Relaxed structures from a DFT study of the gas-phase protolysis TaCl5 + CH3SH → Ta(CH3S)Cl4 + HCl

They can include metastable forms and fragments. Learned potentials proposed many of the starting structures.

The reactants' complex (1 C, 5 Cl, 4 H, 1 S and 1 Ta atoms, singlet), relaxed in ωB97X-D3(BJ):
12
pbc="F F F"
Ta 0.26 0.234 1.597
Cl 0.01 2.533 1.678
Cl 0.141 -0.168 3.822
Cl 0.536 -1.994 0.949
Cl 2.56 0.533 1.406
Cl -1.996 0.059 1.069
C -0.711 -0.308 -1.928
H -0.418 -0.378 -2.983
H -0.8 -1.301 -1.471
H -1.665 0.226 -1.845
S 0.511 0.68 -1.049
H 1.573 -0.116 -1.246
